At the r²SCAN+rVV10 level, a (001)-oriented surface of mackinawite (FeS) (S termination above 2 Fe) shows a displacement of surface sulfur atoms away from the middle of the slab of 0.03 Å.

At the r2SCAN level, Sc incorporated on the Si sublattice next to Sc incorporated on the Si sublattice in 4H-SiC shows a (-/0) thermodynamic transition level above the valence band edge of 0.28 eV and a (2-/-) thermodynamic transition level above the valence band edge of 0.64 eV.

According to r²SCAN with HSE06 band edges, Na vacancy in Na3BP2 [P21/c] (site 4e at 0.22 0.03 0.39, in the growth that favours it most) (remark: further charges may be stable) has an E_form at the VBM (q = 0) of 1.77 eV and an E_form at the VBM (q = -1) of 2.26 eV.

According to r²SCAN with HSE06 band edges, interstitial H in hexagonal-diamond Ge [P63/mmc] (remark: further charges may be stable) has a (-/+) thermodynamic transition level above the valence band edge of 0.08 eV and a (-/+) thermodynamic transition level below the conduction band edge of 0.31 eV.

According to DD-RSH-CAM, a Se monovacancy in CuMg2AlSe4 [I-42m] has a (0/2+) thermodynamic transition level above the valence band edge of 1.73 eV, a (0/2+) thermodynamic transition level below the conduction band edge of 1.96 eV, a (-/0) thermodynamic transition level above the valence band edge of 3.38 eV and a (-/0) thermodynamic transition level below the conduction band edge of 0.31 eV.

At the r2SCAN level, a (001)-oriented surface of Y2CoGa8 [P4/mmm] (YGa termination above 2 Ga) shows a WF of 3.42 eV.

According to r²SCAN+rVV10 with HSE06 band edges, a S monovacancy in Ge2SiS4 [P21/c] (at (0.25, 0.54, 0.41), Wyckoff 4e, for the growth condition that minimizes the defect's E_f) (remark: further charges may be stable) has an E_form at the VBM (q = +2) of -0.27 eV, an E_form at the VBM (q = +1) of 1.25 eV and an E_form at the VBM (q = 0) of 1.70 eV.

According to r²SCAN with HSE06 band edges, Cl incorporated on the O sublattice in BiScO4 [Cmmm] (4g site at (0.31, 0, 0)) (remark: further charges may be stable) has a (0/+) thermodynamic transition level above the valence band edge of 1.74 eV and a (0/+) thermodynamic transition level below the conduction band edge of 0.01 eV.

At the r2SCAN level, the (100) surface of PrCoSb2 [P4/nmm] (ending in PrCoSb2 over PrCoSb2) shows a surface energy σ of 0.96 J/m².

At the r²SCAN+rVV10 level, a (011)-oriented surface of ZrSnF6 [P2/c] (F (out of ZrF) termination above F, F, Zr (out of ZrF) and SnF) shows a displacement of surface fluorine atoms away from the middle of the slab of -0.02 Å.

At the r2SCAN level, a (110)-oriented surface of GaAs (GaAs termination above GaAs) shows a mean in-plane tensile surface stress of 0.6 N/m.

At the r²SCAN with HSE06 band edges level, N on Se's site in PtSnSe [Pca21] shows a (-/0) thermodynamic transition level above the valence band edge of 0.39 eV and a (-/0) thermodynamic transition level below the conduction band edge of 0.25 eV.

At the HSE06 level, a (201)-oriented surface of La4Bi2S9 [Pnma] (LaS termination above S and La, from the bulk band edges) shows an E_vac − E_VBM of 6.04 eV.

According to r2SCAN, a (100)-oriented surface of LiYW2O8 [P2/c] (O termination above a half layer of Li and O, from the bulk band edges) has an E_vac − E_VBM of 7.57 eV.

According to r2SCAN, a (100)-oriented surface of HfNiGe [Pnma] (Hf termination above Ni) has a displacement of surface hafnium atoms away from the middle of the slab of -0.35 Å.

According to r²SCAN+rVV10, the (110) surface of Ag2HgSnS4 [I-42m] (ending in half a plane of Ag over S) has a mean in-plane tensile surface stress of 0.4 N/m.